Relaxed structures from a DFT study of N on C's site at the Si core of the 30° Shockley partial in SiC (F-43m)

They can include metastable forms and reference structures, such as a clean host or a free molecule. Learned potentials proposed many of the starting structures, and made any amorphous part.

The defect in the dipole's cell (C287NSi288, charge -1), relaxed in r2SCAN:
576
Lattice="16.4965 -15.1155 0.7512 15.6266 15.1155 -0.6638 0 0 12.3218" pbc="T T T"
C 9.607 7.231 -0.272
Si 20.332 5.35 -0.17
C 20.321 7.227 -0.175
Si 11.401 7.855 -0.19
Si 22.088 7.861 -0.23
C 11.422 9.752 -0.17
C 16.853 2.198 -0.057
Si 13.27 2.826 -0.092
Si 18.611 2.833 -0.083
C 13.222 4.712 -0.144
C 18.571 4.716 -0.128
Si 14.999 5.338 -0.124
C 14.985 7.226 -0.134
Si 16.763 7.851 -0.13
C 16.77 9.738 -0.105
Si 13.217 10.37 -0.108
Si 18.546 10.362 -0.123
C 18.567 12.248 -0.07
Si 11.667 0.301 0.044
Si 16.933 0.312 0.031
C 13.266 12.264 -0.037
Si 15.066 12.897 -0.018
C 9.973 -0.364 0.117
C 13.501 -2.836 0.169
Si 9.99 -2.25 0.232
Si 20.63 -2.187 0.182
C 22.52 -5.332 0.318
C 24.323 -2.758 0.337
Si 8.252 -4.813 0.368
Si 24.311 -4.683 0.39
C 8.273 -2.994 0.363
C 6.463 -5.393 0.453
Si 4.705 -2.234 0.549
Si 26.147 -2.178 0.656
C 4.733 -0.338 0.66
Si 3.047 0.319 0.746
C 31.68 -0.32 0.845
Si 29.927 0.316 0.899
C 3.234 2.211 0.916
C 26.305 -0.287 0.956
Si 5.06 2.822 0.978
Si 26.524 2.9 1.14
C 5.098 4.714 1.06
C 24.757 2.336 1.229
C 26.544 4.767 1.168
Si 6.907 5.32 1.19
Si 8.71 7.87 1.243
C 7.367 -0.5 1.264
C 8.784 2.146 1.319
C 10.524 4.703 1.328
Si 22.99 5.383 1.285
C 22.986 7.249 1.289
Si 10.568 2.81 1.386
Si 21.268 2.847 1.4
C 15.902 4.712 1.424
C 21.235 4.728 1.359
Si 12.314 5.333 1.38
Si 17.675 5.338 1.414
C 12.302 7.227 1.364
C 17.656 7.224 1.405
Si 14.091 7.85 1.404
Si 19.43 7.85 1.378
C 14.104 9.743 1.431
C 19.429 9.731 1.399
Si 15.891 10.368 1.447
C 23.086 -0.311 1.491
C 14.18 2.196 1.472
C 19.518 2.206 1.459
Si 15.951 2.824 1.472
C 15.931 12.26 1.51
Si 17.719 12.894 1.498
C 12.525 -0.324 1.622
C 17.845 -0.317 1.583
Si 9.003 0.27 1.573
Si 14.282 0.309 1.584
Si 19.599 0.318 1.551
Si 24.726 0.515 1.593
C 14.39 -12.902 1.689
Si 16.182 -12.27 1.671
C 16.228 -10.381 1.732
Si 18.019 -9.752 1.745
Si 16.224 -4.717 1.742
C 16.174 -2.833 1.691
Si 12.613 -2.208 1.71
Si 17.945 -2.204 1.686
Si 12.693 -9.731 1.782
C 12.691 -7.855 1.799
C 18.032 -7.864 1.768
Si 14.468 -7.227 1.769
Si 19.823 -7.238 1.803
C 14.447 -5.346 1.756
C 19.812 -5.347 1.784
Si 10.89 -4.732 1.819
Si 21.6 -4.715 1.831
C 10.855 -2.853 1.784
C 21.557 -2.824 1.766
Si 7.36 -2.302 1.844
Si 23.333 -2.167 1.791
C 23.415 -7.885 1.92
Si 9.136 -7.245 1.897
C 9.124 -5.38 1.91
C 25.22 -5.33 1.966
Si 5.575 -4.764 2.009
C 5.589 -2.893 2.039
Si 27.025 -4.73 2.112
Si 5.797 0.275 2.117
C 27.064 -2.833 2.19
Si 28.882 -2.218 2.264
C 2.186 -0.325 2.279
Si 0.44 0.316 2.329
C 29.028 -0.321 2.417
Si 27.296 0.322 2.507
C 5.986 2.153 2.509
C 27.375 2.226 2.644
Si 25.66 5.391 2.732
Si 7.817 2.747 2.783
Si 23.884 2.945 2.818
C 7.812 4.665 2.765
C 23.879 4.795 2.808
Si 9.605 5.322 2.841
C 9.607 7.229 2.809
Si 22.092 7.866 2.85
C 22.164 2.224 2.935
C 13.219 4.709 2.937
Si 20.337 5.351 2.91
C 14.986 7.226 2.946
C 20.324 7.23 2.905
Si 11.4 7.855 2.891
C 11.42 9.753 2.913
Si 22.216 0.33 3.041
C 11.482 2.185 2.968
C 16.857 2.199 3.022
Si 13.264 2.821 2.991
Si 18.615 2.833 2.997
C 18.574 4.717 2.951
Si 14.999 5.337 2.957
Si 16.765 7.852 2.95
C 16.776 9.742 2.975
Si 13.213 10.371 2.974
Si 18.556 10.367 2.957
C 13.258 12.265 3.047
C 18.599 12.259 3.009
C 15.192 -0.32 3.129
C 20.485 -0.31 3.117
Si 11.585 0.304 3.136
Si 16.943 0.313 3.11
Si 15.056 12.897 3.065
C 17.053 -12.904 3.202
Si 18.854 -12.273 3.214
C 13.512 -2.84 3.249
Si 15.272 -2.203 3.219
C 9.791 -0.343 3.218
Si 13.528 -12.262 3.254
C 13.566 -10.375 3.304
C 18.903 -10.384 3.285
Si 20.702 -9.761 3.341
Si 15.347 -9.745 3.283
C 15.354 -7.861 3.305
Si 17.136 -7.231 3.305
C 11.786 -5.357 3.344
C 17.121 -5.347 3.291
Si 13.554 -4.718 3.297
Si 18.901 -4.717 3.307
C 18.854 -2.833 3.25
Si 9.946 -2.217 3.317
Si 20.625 -2.195 3.266
C 10.032 -7.865 3.41
C 20.721 -7.866 3.357
Si 11.803 -7.23 3.352
Si 22.515 -7.238 3.433
C 22.522 -5.33 3.398
C 24.331 -2.75 3.412
C 6.456 -5.376 3.533
Si 8.218 -4.733 3.454
Si 24.314 -4.679 3.468
C 8.179 -2.818 3.455
Si 4.767 -2.243 3.625
Si 26.174 -2.188 3.731
C 4.944 -0.35 3.717
Si 3.146 0.304 3.809
C 31.652 -0.322 3.932
C 26.418 -0.316 4.048
Si 29.906 0.318 3.989
Si 24.771 0.524 3.955
C 3.257 2.199 3.99
Si 5.074 2.811 4.051
C 5.104 4.709 4.133
Si 26.537 2.906 4.219
C 26.551 4.773 4.249
C 24.782 2.342 4.336
Si 6.909 5.319 4.267
Si 8.709 7.871 4.322
C 8.75 2.127 4.419
C 10.516 4.694 4.411
C 21.234 4.729 4.441
Si 22.99 5.391 4.369
C 12.3 7.224 4.444
C 22.983 7.255 4.373
C 19.513 2.206 4.542
Si 10.555 2.796 4.474
Si 21.264 2.846 4.48
C 15.903 4.711 4.504
Si 12.311 5.328 4.461
Si 17.676 5.337 4.493
C 17.656 7.223 4.486
Si 14.091 7.848 4.484
Si 19.43 7.847 4.458
C 14.104 9.742 4.51
C 19.427 9.728 4.483
Si 15.891 10.367 4.526
C 23.197 -0.273 4.597
Si 14.286 0.309 4.646
Si 19.588 0.317 4.639
C 14.183 2.196 4.55
Si 15.955 2.824 4.551
C 15.933 12.26 4.584
Si 17.721 12.895 4.57
C 12.532 -0.327 4.67
C 17.838 -0.318 4.668
C 14.391 -12.901 4.774
Si 16.179 -12.268 4.754
C 16.228 -10.379 4.813
Si 18.018 -9.749 4.826
C 18.032 -7.86 4.849
C 14.447 -5.345 4.839
Si 16.224 -4.717 4.824
C 10.857 -2.857 4.839
C 16.173 -2.833 4.774
C 21.574 -2.81 4.845
Si 12.614 -2.211 4.777
Si 17.942 -2.204 4.768
Si 8.932 0.262 4.825
Si 12.696 -9.729 4.861
C 12.693 -7.852 4.882
Si 14.469 -7.226 4.85
Si 19.824 -7.234 4.884
C 19.816 -5.342 4.864
Si 10.892 -4.734 4.886
Si 21.606 -4.707 4.911
Si 23.361 -2.146 4.875
C 23.416 -7.886 4.999
Si 9.136 -7.246 4.958
C 9.126 -5.382 4.956
C 25.218 -5.329 5.047
Si 5.573 -4.771 5.101
Si 7.337 -2.295 5.105
Si 27.022 -4.73 5.198
C 5.576 -2.903 5.152
C 27.058 -2.832 5.283
C 2.199 -0.323 5.324
Si 28.874 -2.212 5.352
Si 0.448 0.316 5.385
Si 5.72 0.292 5.37
C 29.002 -0.314 5.521
Si 27.249 0.338 5.603
C 5.954 2.178 5.608
C 7.338 -0.49 5.684
C 27.376 2.233 5.731
C 7.806 4.674 5.847
Si 25.656 5.395 5.807
Si 7.798 2.762 5.874
Si 23.89 2.913 5.884
C 23.882 4.78 5.887
Si 9.603 5.324 5.922
C 9.607 7.231 5.889
Si 22.09 7.859 5.932
C 11.499 2.186 6.046
C 22.163 2.228 6.014
C 13.222 4.712 6.016
C 18.573 4.715 6.034
Si 15 5.338 6.037
Si 20.336 5.348 5.99
C 14.986 7.226 6.026
C 20.322 7.226 5.987
Si 11.401 7.855 5.972
Si 16.763 7.851 6.03
C 11.422 9.752 5.993
Si 18.546 10.362 6.038
Si 22.251 0.343 6.101
C 16.856 2.198 6.105
Si 13.271 2.826 6.069
Si 18.615 2.832 6.079
C 16.771 9.738 6.056
Si 13.217 10.37 6.053
C 18.568 12.247 6.091
C 13.266 12.264 6.125
Si 15.066 12.897 6.144
C 15.175 -0.319 6.212
C 20.504 -0.304 6.181
Si 11.668 0.302 6.205
Si 16.934 0.312 6.192
C 17.058 -12.904 6.278
Si 13.528 -12.262 6.336
Si 18.859 -12.274 6.29
C 13.502 -2.835 6.33
C 18.858 -2.831 6.329
Si 15.266 -2.202 6.3
Si 20.629 -2.188 6.34
C 9.974 -0.364 6.279
C 13.567 -10.375 6.385
C 18.905 -10.385 6.361
Si 20.704 -9.765 6.418
Si 15.348 -9.744 6.364
C 15.356 -7.86 6.385
C 20.722 -7.869 6.437
Si 11.799 -7.225 6.432
Si 17.138 -7.23 6.386
C 11.778 -5.349 6.425
C 17.123 -5.346 6.371
Si 13.549 -4.715 6.378
Si 18.903 -4.716 6.386
Si 9.99 -2.25 6.393
C 10.024 -7.851 6.491
Si 22.515 -7.24 6.512
C 22.52 -5.333 6.479
Si 8.253 -4.813 6.529
Si 24.311 -4.682 6.55
C 8.273 -2.994 6.525
C 24.321 -2.758 6.496
C 6.464 -5.394 6.615
Si 4.706 -2.234 6.71
Si 26.143 -2.175 6.813
C 4.733 -0.338 6.821
Si 3.047 0.319 6.907
C 31.679 -0.32 7.007
C 26.298 -0.278 7.119
Si 29.927 0.318 7.058
C 3.235 2.211 7.077
Si 5.06 2.822 7.139
C 5.098 4.714 7.222
Si 26.526 2.905 7.287
C 26.546 4.77 7.327
C 7.367 -0.5 7.425
C 24.755 2.355 7.42
Si 6.907 5.32 7.351
Si 22.992 5.386 7.442
Si 8.71 7.871 7.404
C 8.785 2.146 7.48
Si 10.569 2.81 7.547
C 10.524 4.703 7.489
C 21.237 4.729 7.524
Si 12.315 5.333 7.541
C 12.303 7.227 7.525
C 22.986 7.251 7.458
Si 19.43 7.85 7.538
C 14.18 2.196 7.633
C 19.523 2.206 7.628
Si 15.952 2.824 7.633
Si 21.273 2.848 7.557
C 15.902 4.712 7.585
Si 17.675 5.338 7.574
C 17.656 7.224 7.566
Si 14.092 7.85 7.565
C 14.104 9.743 7.592
C 19.43 9.731 7.56
Si 15.891 10.368 7.608
C 17.847 -0.316 7.745
C 23.089 -0.305 7.656
Si 9.003 0.27 7.734
Si 14.282 0.31 7.745
Si 19.601 0.318 7.71
Si 24.722 0.533 7.743
C 15.932 12.261 7.671
Si 17.719 12.894 7.659
Si 16.184 -12.269 7.835
Si 17.946 -2.203 7.847
C 12.525 -0.324 7.783
C 14.394 -12.901 7.856
C 16.229 -10.381 7.894
Si 18.02 -9.752 7.906
Si 12.694 -9.73 7.938
C 18.032 -7.863 7.929
Si 14.469 -7.226 7.929
C 14.448 -5.346 7.917
C 19.813 -5.346 7.945
Si 16.225 -4.717 7.903
C 10.856 -2.852 7.945
C 16.175 -2.833 7.852
C 21.558 -2.822 7.926
Si 12.613 -2.208 7.871
Si 23.333 -2.165 7.948
C 12.692 -7.854 7.959
Si 19.823 -7.237 7.964
Si 10.891 -4.731 7.98
Si 21.6 -4.714 7.992
Si 7.36 -2.302 8.005
C 23.416 -7.884 8.081
Si 9.137 -7.244 8.057
C 9.125 -5.379 8.072
C 25.219 -5.327 8.127
Si 5.575 -4.764 8.17
C 5.589 -2.893 8.2
Si 27.024 -4.728 8.274
Si 5.797 0.275 8.278
C 27.062 -2.825 8.351
Si 28.881 -2.218 8.424
C 2.187 -0.325 8.44
Si 0.441 0.316 8.489
C 29.025 -0.318 8.578
Si 27.296 0.324 8.662
C 5.987 2.153 8.67
C 27.358 2.228 8.811
Si 7.817 2.747 8.944
C 7.812 4.665 8.926
Si 25.663 5.393 8.884
Si 23.878 2.955 8.957
C 23.885 4.788 8.983
Si 9.605 5.322 9.002
C 9.608 7.23 8.969
Si 22.091 7.869 9.012
C 11.482 2.185 9.129
C 22.183 2.227 9.114
C 13.218 4.709 9.097
C 18.573 4.717 9.113
Si 14.998 5.337 9.117
Si 20.334 5.353 9.069
C 14.986 7.226 9.107
C 20.323 7.232 9.066
Si 11.4 7.856 9.052
Si 16.765 7.852 9.111
C 16.776 9.742 9.136
C 11.42 9.755 9.073
Si 13.214 10.371 9.134
Si 18.556 10.367 9.118
Si 22.215 0.332 9.201
C 16.856 2.199 9.183
Si 13.264 2.821 9.152
Si 18.613 2.834 9.158
C 13.258 12.267 9.207
C 18.599 12.259 9.17
Si 15.056 12.897 9.225
C 15.192 -0.32 9.29
C 20.489 -0.308 9.28
Si 11.585 0.304 9.297
Si 16.942 0.313 9.27
C 17.056 -12.903 9.364
Si 13.529 -12.26 9.415
Si 18.856 -12.273 9.376
C 18.904 -10.383 9.447
Si 15.348 -9.744 9.443
C 13.512 -2.84 9.41
C 18.857 -2.831 9.412
Si 15.272 -2.203 9.38
Si 20.627 -2.193 9.427
C 9.79 -0.343 9.379
C 13.563 -10.375 9.464
Si 20.703 -9.76 9.502
C 15.354 -7.861 9.466
C 20.721 -7.865 9.519
Si 11.803 -7.23 9.511
Si 17.137 -7.23 9.466
C 11.786 -5.358 9.505
C 17.122 -5.346 9.452
Si 13.554 -4.719 9.458
Si 18.902 -4.716 9.467
Si 9.946 -2.217 9.478
C 10.032 -7.866 9.571
Si 22.516 -7.237 9.594
C 22.522 -5.328 9.559
Si 8.217 -4.732 9.615
Si 24.314 -4.678 9.63
C 8.179 -2.817 9.617
C 24.329 -2.744 9.574
C 6.456 -5.374 9.696
Si 4.767 -2.243 9.786
Si 26.169 -2.186 9.893
C 4.945 -0.35 9.877
Si 3.146 0.304 9.97
C 31.652 -0.321 10.092
Si 29.906 0.318 10.149
Si 24.766 0.519 10.098
C 26.409 -0.293 10.213
C 3.259 2.199 10.151
Si 5.075 2.812 10.212
C 5.104 4.709 10.294
Si 26.553 2.908 10.377
C 26.534 4.757 10.409
Si 6.91 5.319 10.428
N 24.785 2.346 10.479
Si 22.983 5.394 10.529
C 22.983 7.255 10.534
Si 8.71 7.871 10.483
C 8.75 2.127 10.58
Si 10.555 2.796 10.635
Si 21.258 2.852 10.643
C 10.517 4.694 10.572
C 21.232 4.732 10.602
Si 12.311 5.328 10.622
C 12.301 7.224 10.604
C 17.655 7.223 10.646
Si 14.091 7.848 10.644
Si 19.428 7.849 10.619
C 19.426 9.729 10.644
C 14.182 2.196 10.711
C 19.513 2.207 10.703
Si 15.953 2.824 10.712
C 15.902 4.712 10.665
Si 17.675 5.338 10.654
C 14.104 9.742 10.671
Si 15.891 10.367 10.686
C 15.933 12.26 10.745
Si 17.722 12.895 10.73
C 12.532 -0.327 10.83
C 17.838 -0.317 10.829
C 23.21 -0.248 10.766
Si 14.286 0.309 10.807
Si 19.587 0.318 10.801
C 14.388 -12.9 10.935
Si 16.18 -12.267 10.915
C 16.173 -2.834 10.935
Si 12.613 -2.211 10.938
Si 17.943 -2.204 10.93
C 16.227 -10.379 10.974
Si 12.695 -9.734 11.021
Si 18.018 -9.748 10.987
C 12.687 -7.859 11.042
C 18.033 -7.859 11.01
Si 14.468 -7.229 11.011
Si 19.825 -7.233 11.045
C 14.446 -5.348 11
C 19.818 -5.338 11.025
Si 10.892 -4.735 11.047
Si 16.223 -4.718 10.985
C 10.857 -2.858 11
C 21.58 -2.8 11.007
Si 23.371 -2.142 11.044
Si 8.932 0.262 10.986
Si 9.135 -7.247 11.119
C 9.125 -5.383 11.117
Si 21.61 -4.703 11.073
C 23.416 -7.885 11.16
C 25.218 -5.328 11.207
Si 5.572 -4.769 11.263
C 5.576 -2.902 11.313
Si 7.337 -2.295 11.266
Si 27.023 -4.729 11.357
C 27.058 -2.827 11.441
Si 28.876 -2.212 11.512
C 2.199 -0.323 11.484
Si 0.449 0.316 11.546
Si 5.72 0.292 11.531
C 29.002 -0.313 11.68
C 7.338 -0.489 11.845
Si 27.25 0.33 11.774
C 5.954 2.178 11.769
C 27.35 2.229 11.884
Si 7.798 2.762 12.035
C 7.807 4.673 12.008
C 23.888 4.764 12.032
Si 25.658 5.394 11.976
Si 23.877 2.914 12.068
Si 9.603 5.324 12.083
C 11.498 2.186 12.207
C 22.169 2.226 12.162
C 20.503 -0.302 12.341
Si 22.249 0.341 12.272
C 17.058 -12.904 12.438
C 15.174 -0.319 12.373
Si 13.523 -12.262 12.494
Si 18.86 -12.274 12.45
C 13.562 -10.377 12.546
C 18.905 -10.384 12.521
Si 15.347 -9.746 12.525
C 15.354 -7.862 12.546
Si 17.137 -7.231 12.546
C 17.123 -5.347 12.532
Si 13.548 -4.717 12.539
Si 18.903 -4.715 12.548
C 18.859 -2.83 12.489
Si 15.265 -2.202 12.461
Si 20.704 -9.765 12.578
C 20.722 -7.869 12.598
Si 11.798 -7.227 12.594
C 11.777 -5.352 12.586
C 10.022 -7.855 12.651
Si 22.515 -7.24 12.673
